When InAgBaF₆ [P312, no. 149] is calculated with r²SCAN shifted to the HSE06 gap, the static refractive index n(0) is 1.48, the electronic contribution to the dielectric constant is 2.19, the real refractive index (589 nm) is 1.49, the birefringence Δn at long wavelengths is 0.010, the optical anisotropy Δn (589 nm) is 0.011 and the Abbe coefficient is 70.
We ran r2SCAN on Zn₄Ag₂Sr₃ [C2/m, no. 12] and found that its Drude plasma frequency is 4.65 eV, its root-mean-square Fermi velocity is 5.71 ×10⁵ m/s, its ρλ is 14.5 ×10⁻¹⁶ Ω m², its smallest principal plasma frequency is 3.81 eV, its largest principal plasma frequency is 5.22 eV and its ρλ product along the best axis is 11.4 ×10⁻¹⁶ Ω m².
We ran r2SCAN on AlZn₃Ca₄ [R3̄m, no. 166] and found that its reflectivity at 450 nm is 60 %, its reflectivity at 550 nm is 55 %, its reflectivity at 633 nm is 47 % and its reflectivity at 650 nm is 47 %.
When IrCu7Zn4 [P-1] is calculated with r2SCAN, the calculated E_g is 0.00 eV.
We ran r²SCAN+rVV10 on Pt₄BaSb₆ [C2/c, no. 15] and found that its electric field gradient V_zz at Ba is -5.57 ×10²¹ V/m², its quadrupole asymmetry parameter for barium is 0.36, its magnitude of the Ba quadrupole coupling constant is 31.8 MHz and its Ba NQR frequency ν_NQR (highest line) is 16.2 MHz.
When MgScY₂ [P4/mmm, no. 123] is calculated with r2SCAN, the density of states at the Fermi level is 0.87 per eV per atom.
We ran r2SCAN on Ir₃BaSi₂ [P6/mmm, no. 191] and found that its formation energy is -0.73 eV atom⁻¹.
When C2H3KN10O3 [P21/c] is calculated with r²SCAN+rVV10, the potassium 3p occupation number per atom is 6.0, the occupied K 3p band centre relative to the VBM is -10.78 eV, the carbon 2p occupation number per atom is 2.0, the occupied C 2p band centre relative to the VBM is -6.21 eV, the oxygen 2p occupation number per atom is 4.7 and the occupied O 2p band centre relative to the VBM is -2.93 eV.
We ran r²SCAN+U on Mn₄Sm₈Ba₅O₂₁ [I4/m, no. 87] and found that its separation of the two highest valence bands in the VBM spin channel is 0.00 eV.
When Y₂CTe [R3̄m, no. 166] is calculated with r2SCAN, the electric field gradient V_zz at Y is 1.88 ×10²¹ V/m², the quadrupole asymmetry parameter for yttrium is 0.00, the electric field gradient V_zz at C is 0.20 ×10²¹ V/m², the quadrupole asymmetry parameter for carbon is 0.00, the electric field gradient V_zz at Te is 9.84 ×10²¹ V/m² and the quadrupole asymmetry parameter for tellurium is 0.00.
We ran r²SCAN+rVV10 on K4CrS4 [P42/nmc] and found that its potassium 3p occupation number per atom is 6.0, its occupied K 3p band centre relative to the VBM is -13.80 eV, its chromium 3d occupation number per atom is 4.8, its occupied Cr 3d band centre relative to the VBM is -2.67 eV, its sulfur 3p occupation number per atom is 5.0 and its occupied S 3p band centre relative to the VBM is -2.18 eV.
When Ca₂Li₂Si₂O₇ [P6₁22, no. 178] is calculated with r²SCAN shifted to the HSE06 gap, the real part of the refractive index at 589 nm with the electric field perpendicular to c is 1.64 and the refractive index along the c axis at 589 nm is 1.66.